Computed values

With r²SCAN with HSE06 band edges, we obtain for Pt on Ti's site in tetragonal BaTiO3 (P4mm) (in the growth that favours it most, with chemical potentials relative to the elements of -0.12 eV for Pt and -8.43 eV for Ti) (remark: the perfect host is probably unstable at 0 K; not checked against measurements) a formation energy (charge +2, Fermi level at VBM) of -1.52 eV, a formation energy (charge +1, Fermi level at VBM) of -0.74 eV, a formation energy (charge 0, Fermi level at VBM) of 0.16 eV, a formation energy (charge -1, Fermi level at VBM) of 2.71 eV, a formation energy (charge -2, Fermi level at VBM) of 5.46 eV and a midgap formation energy of 0.16 eV.
Calculations on interstitial Si in Mg3CdTe4 (P-43m) (an ordered alloy, in the growth that favours it most, with chemical potentials relative to the elements of 0 eV for Si) with r²SCAN+rVV10 with HSE06 band edges (remark: a lower state may be missing; an unsure finite-size correction; not checked against measurements) yield a formation energy (charge +3, Fermi level at VBM) of 0.42 eV.